Computed values

MgPtAuIn (F-43m) | r²SCAN | reflectivity at 450 nm: 70 % | reflectivity at 550 nm: 68 % | reflectivity at 633 nm: 60 % | reflectivity at 650 nm: 59 %